Calculations on ZnSnO2 (R3m) with LDA (remark: doubtful: the gap is so narrow that the bands may be inverted) yield a hole effective mass (harmonic mean over directions) of 0.682 m_0.